{"compound": "TaSbO4F2", "space_group": "Pnma, #62", "method": "r2SCAN+rVV10", "volume [Å^3/atom]": 14.5}
{"compound": "NaCaPbBiMn6O16", "space_group": "Pm, #6", "method": "r2SCAN+U+rVV10", "remark": "the magnetic order is undecided", "largest site-resolved magnetic moment [μ_B]": 2.62, "magnetic polarization J [T]": 0.68, "energetic preference for ferromagnetism over the lowest-lying alternative ordering [meV per magnetic atom]": 0.0}
{"compound": "Pb2TiGeO6", "space_group": "Fm-3m, #225", "system": "(2 1 0) facet", "method": "DFT (r2SCAN)", "surface energy per unit area [J m⁻²]": 0.75}
{"compound": "CaPd4Al", "space_group": "I4/mmm", "method": "DFT (r2SCAN)", "formation enthalpy [eV per atom]": -0.73}
{"compound": "Li2SrRuSi", "space_group": "Cmcm, #63", "method": "DFT (r2SCAN)", "{001} Wulff area fraction [%]": 6}
{"compound": "Lu7BiO12", "space_group": "C2/c, #15", "method": "hybrid DFT (HSE06)", "calculated bandgap [eV]": 3.76}
{"compound": "Ba5AcZn2Ta4O18", "space_group": "P2/m", "method": "DFT (r2SCAN)", "formation energy with respect to competing phases [meV atom⁻¹]": 47, "total DOS at the Fermi energy [per eV per atom]": 0.29}
{"compound": "BiScS3", "space_group": "R-3, #148", "method": "HSE06+D3", "formation enthalpy [eV per atom]": -1.26}
{"compound": "BeGa2N2", "space_group": "Cm, #8", "method": "DFT (r2SCAN)", "net magnetization [μB per atom]": 0.00}
{"compound": "Cu3O2(O2)", "space_group": "P-1", "method": "r2SCAN+U+rVV10", "calculated direct gap E_g^dir [eV]": 1.38}
{"compound": "elemental manganese", "space_group": "I-43m, #217", "method": "DFT (r2SCAN)", "net magnetization [μB per atom]": 0.37}
{"compound": "trizinc divanadate", "space_group": "P21/c, #14", "method": "DFT (r2SCAN)", "ρ [g/cm^3]": 4.08, "formation energy with respect to competing phases [meV atom⁻¹]": 18, "energy of cohesion [eV per atom]": 4.94, "experimental value": "Zn3V2O8 (Cmce): density = 5000 kg/m³, or 5 g/cm³"}
{"compound": "Al2TeS2", "space_group": "I41md", "method": "r2SCAN+rVV10", "calculated bandgap [eV]": 3.09}
{"compound": "CdZn2Sn3N6", "space_group": "Pna21, #33", "system": "(3 2 0) facet", "method": "r2SCAN+rVV10", "surface energy per unit area [J m⁻²]": 1.70}
{"compound": "Ni8HfNb15O48", "space_group": "P1, #1", "method": "r2SCAN+U", "remark": "the magnetic order is undecided", "net magnetization [μB per atom]": 0.21}
{"compound": "Tc3Co", "space_group": "Pmm2, #25", "method": "DFT (r2SCAN)", "largest site-resolved magnetic moment [μ_B]": 1.53, "magnetic polarization J [T]": 0.01, "abs(P(E_F)) [%]": 1, "energetic preference for ferromagnetism over the lowest-lying alternative ordering [meV per magnetic atom]": -53}
{"compound": "NaTl5Sr9O12", "space_group": "P31m, #157", "method": "r2SCAN+rVV10", "volume [Å^3/atom]": 18.7}
{"compound": "AlV2F12", "space_group": "P21, #4", "method": "r2SCAN+U+rVV10", "remark": "the magnetic order is undecided", "largest site-resolved magnetic moment [μ_B]": 0.41, "magnetic polarization J [T]": 0.07, "abs(P(E_F)) [%]": 100, "energetic preference for ferromagnetism over the lowest-lying alternative ordering [meV per magnetic atom]": 0.0}
{"compound": "Co7Pt24Si", "space_group": "Pm-3m, #221", "system": "(1 1 1) facet, slab: large", "method": "DFT (r2SCAN)", "DFT-r2SCAN H2O adsorption energy [eV]": -0.61, "DFT-r2SCAN NH3 adsorption energy [eV]": -1.00, "E_ads(H2O) − E_ads(NH3) (r2SCAN) [eV]": 0.38}
{"compound": "tantalum(V) oxide", "space_group": "P6/mmm, #191", "system": "(10-10) facet", "method": "DFT (r2SCAN)", "surface energy per unit area [J m⁻²]": 0.76}
{"compound": "praseodymium orthoaluminate", "space_group": "P21/c, #14", "system": "nonmagnetic calculation", "method": "DFT (r2SCAN)", "ρ [g/cm^3]": 5.30}
{"compound": "LaBiO4", "space_group": "C2/c, #15", "method": "DFT (r2SCAN)", "volume [Å^3/atom]": 14.9}
{"compound": "ε-bismuth trioxide", "method": "hybrid DFT (HSE06)", "net magnetization [μB per atom]": 0.00}
{"compound": "HfZrI8", "space_group": "C2", "method": "an optimally tuned hybrid with spin-orbit coupling", "calculated bandgap [eV]": 3.58}
{"compound": "CrGe2", "space_group": "I4/mcm, #140", "method": "DFT (PBEsol)", "bulk modulus K [GPa]": 157}
{"compound": "In9AlSb2As8", "space_group": "P-4, #81", "method": "hybrid DFT (HSE06)", "calculated SOC-corrected band gap [eV]": 0.44}
{"compound": "PbZn26Te27", "space_group": "F-43m, #216", "method": "r2SCAN+rVV10", "formation enthalpy [eV per atom]": -0.50}
{"compound": "Y2SbO2", "space_group": "I4/mmm, #139", "system": "(1 0 2) facet", "method": "DFT (r2SCAN)", "work function [eV]": 3.79}
{"compound": "Bi14Mg3Ni5As2O48", "space_group": "P2", "method": "r2SCAN+U", "bulk modulus K [GPa]": 153}
{"compound": "Pd2SbTe6", "space_group": "R-3, #148", "method": "r2SCAN+rVV10", "E_exf per unit area [meV/Å^2]": 33.6, "E_exf (no vdW term) [meV/Å^2]": 15.3}
{"compound": "Mg32Te31", "space_group": "Pm-3m, #221", "system": "nonmagnetic calculation", "method": "r2SCAN+rVV10", "volume [Å^3/atom]": 26.3}
{"compound": "ZnAl4", "space_group": "R-3m", "system": "(10-17) surface", "method": "DFT (r2SCAN)", "surface energy per unit area [J m⁻²]": 0.91}